Simulation summary

crystalline MoN on amorphous HfSiO4 with 4.5 O/nm² between them | r2SCAN (remark: a learned potential made the glass; this method failed its lab check) | Φm,eff 5.350 eV
crystalline Ni3Cd in contact with amorphous hafnium oxide, with 2 O/nm² at the interface | r2SCAN (remark: a learned potential made the glass; this method failed its lab check) | Φm,eff 4.611 eV
largely disordered NbTl in contact with amorphous alumina, with 2 O/nm² at the interface | r2SCAN (remark: a learned potential made the glass; this method failed its lab check) | Φm,eff 4.263 eV
Hf on amorphous HfSiO4 | r2SCAN (remark: a learned potential made the glass; this method failed a lab check: effective work function on HfO₂) | Φm,eff 3.841 eV
largely disordered Tl3Ni on amorphous ZrO2 | r2SCAN (remark: a learned potential made the glass; this method failed its lab check) | Φm,eff 3.798 eV
largely disordered Tl3Zr in contact with amorphous alumina | r2SCAN (remark: a learned potential made the glass; this method failed its lab check) | Φm,eff 3.925 eV
W3Cd in contact with amorphous zirconia | r2SCAN (remark: a learned potential made the glass; this method failed a lab check: effective work function on HfO₂) | Φm,eff 3.938 eV
largely disordered LuRu in contact with amorphous hafnium oxide, with 2 O/nm² at the interface | r2SCAN (remark: a learned potential made the glass; this method failed its lab check) | Φm,eff 3.731 eV